DFT results

Calculations on BiZnFe11O19 (P63mc) (transition: Curie) with r²SCAN+U fit to orders, Monte Carlo yield a Curie temperature from energy mapping of 484 K.
Calculations on Cu3CdMnSbO6 (C2) with r²SCAN+U yield a density ρ of 5.94 g cm⁻³ and an energy relative to competing phases of 26 meV per atom.
Calculations on AlSi4C4N (P3m1) (compare: mixture) with LDA against the same mixture relaxed again yield a formation energy with respect to competing phases (LDA) of 24 meV per atom.
Calculations on the (023) surface of NbCr2C2 (Cmcm) with r2SCAN meta-GGA yield a γ_surf of 1.98 J m-2.
With r2SCAN meta-GGA, we obtain for Sc12Ti3Fe5Ni3Be (R3m) a volume of 17.5 A^3/atom.
With r2SCAN meta-GGA, we obtain for MgRhIr2Zn6 (Cmmm) a magnetic moment of 0.00 μB per atom.
With r²SCAN+U, we obtain for BiMnO(BO3) (Pnma) a computed energy band gap of 2.00 eV.
With DFT (PBEsol), we obtain for a FeRhAl2(103) slab (P4/mmm) a vacuum work function of 4.57 eV.
With r²SCAN+rVV10, we obtain for BiCrBPTe6 (R3) a max. atomic moment of 3.09 Bohr magnetons, a saturation magnetization of 0.12 T and an energy change from FM to the most stable non-FM ordering of 6 meV per magnetic atom.
Calculations on Mg2Ga2O5 (P2) with r2SCAN meta-GGA yield a density ρ of 4.96 g cm⁻³, an energy relative to competing phases of 41 meV per atom and a cohesive energy of the solid of 5.07 eV atom⁻¹.
Calculations on MgAl2TeSe3 (P1) with AFQMC on cohesion (with the RPA's size correction) yield an auxiliary-field QMC cohesive energy E_coh of 3.79 eV atom⁻¹ and a fraction of the cohesive energy due to electron correlation of 35 %.
Calculations on LiMnF3 (R3c) with r²SCAN+U yield a max. atomic moment of 4.23 Bohr magnetons, a saturation magnetization of 0.00 T and an energy change from FM to the most stable non-FM ordering of -15 meV per magnetic atom.